formula; space group; system; method; result
Mg4ZnCdO6; C2; -; r2SCAN meta-GGA; median energy of the optical transitions 10.45 eV
Ga7P2As3Sb2; Cm; at 2 GPa; r²SCAN-L; median energy of the optical transitions 3.943 eV
cubic trisilver phosphate (Ag3PO4); P-43n; +1.6% strain applied along the [001] axis; GGA-PBEsol; "median energy of the optical transitions 6.436 eV; energy relative to the unstrained cell 0.459 meV/atom; uniaxial stress, positive in tension 0.780 GPa"
monoclinic BiInS3Sb2Te3; Cm; Cm-type order, 67% pairs of dissimilar atoms; rev-vdW-DF2; "median energy of the optical transitions 1.763 eV; energy relative to the Pm order -1.227 meV/atom"